* Hg₂OS in Cm, no. 8: DFT (r2SCAN) lattice parameter a 13.28 angstrom, unit cell dimension b 3.897 angstrom, c-axis lattice parameter 6.546 angstrom, density 9.036 g/cm³, mean nearest-neighbor separation 2.289 angstrom, conventional unit-cell parameter β 102.9 °
* K₄NiP₂S₈ in P1̄, no. 2: hybrid DFT (HSE06) lattice parameter a 6.521 angstrom, unit cell dimension b 6.947 angstrom, c-axis lattice parameter 9.156 angstrom, density 2.176 g/cm³, mean nearest-neighbor separation 2.354 angstrom
* TiTe₂ in P6₃mc, no. 186, (0001) biaxial strain, ε = +3%: r2SCAN+D3(BJ) lattice parameter a 3.875 angstrom, c-axis lattice parameter 13.16 angstrom, density 5.879 g/cm³, mean nearest-neighbor separation 2.781 angstrom, minimum distance from Te to its nearest neighbors 2.778 angstrom, distance from Te to its farthest first-shell neighbor 2.787 angstrom [experiment: unstrained TiTe2 (hexagonal, P-3m1): density 6.34 g/cm³]
* Ba2BiNbO6 in C2/m, +1.6% uniaxial strain along [001]: DFT (r2SCAN) lattice parameter a 10.49 angstrom, unit cell dimension b 6.003 angstrom, c-axis lattice parameter 6.209 angstrom, density 7.043 g/cm³, mean nearest-neighbor separation 2.179 angstrom, minimum distance from Ba to its nearest neighbors 2.725 angstrom
* BaSrPb₂O₆ in Imm2, no. 44: hybrid DFT (HSE06) lattice parameter a 5.977 angstrom, unit cell dimension b 8.407 angstrom, c-axis lattice parameter 6.010 angstrom, density 8.086 g/cm³, mean nearest-neighbor separation 2.239 angstrom
* Ir₇In in Fm3̄m, no. 225: DFT (r2SCAN) lattice parameter a 7.784 angstrom, density 20.57 g/cm³, mean nearest-neighbor separation 2.752 angstrom
* ScTiNi₂ in P4/mmm, no. 123: DFT (r2SCAN) lattice parameter a 3.030 angstrom, c-axis lattice parameter 6.348 angstrom, density 5.989 g/cm³, mean nearest-neighbor separation 2.602 angstrom
* AlSnTe₃ in P3̄1m, no. 162, (0001) biaxial strain, ε = -1%: r2SCAN+rVV10 lattice parameter a 7.064 angstrom, c-axis lattice parameter 7.360 angstrom, density 5.519 g/cm³, mean nearest-neighbor separation 2.762 angstrom, minimum distance from Te to its nearest neighbors 2.749 angstrom, distance from Te to its farthest first-shell neighbor 2.835 angstrom